Computed values

formula	case	functional	remark	result
monoclinic HfO2(010) sandwiched between TiN(001) electrodes with an excess of 7.5 O atoms/nm²	Hf atom (bonded to 6 O at 1.94 to 2.23 Å; 2.9 Å from the defect's centre; 3.0 Å into the monoclinic HfO2(010) from the electrode's outer plane) at H on O's site (2.0 Å into the monoclinic HfO2(010) from the electrode's outer plane) in a stack	LAK ΔSCF on r²SCAN geometries	atoms' shifts narrowly missed their lab check; one small model of the interface; includes a wider rearrangement of the stack; atoms move off their sites; the shift's zero is unsure by a few tenths of an eV; the frozen core made Hf's shifts 21% too large in test molecules	ΔEB(Hf 4f) with respect to the mean EB 3 to 5.5 Å from the metal in monoclinic HfO2(010) without the defect -0.21 eV
Hf(NMe2)4 adsorbed on bare β-Si3N4(10-10)	coverage 0.76 per nm², intact	r²SCAN+rVV10	not checked against measurements; at best metastable, as a reacted form is lower in r2SCAN+rVV10; a bond of the surface opens	electronic adsorption energy ΔE_ads, exothermic negative -5.01 eV